Formula  Space group  System  Functional  Remark  Vacuum work function [eV]
(0 1 0) VLaOSe₂ surface  C2/m, #12  5.8 Å film  PBEsol  doubtful: the cells may be in different spin or electronic states, so their differences needn't come from the stated change  3.58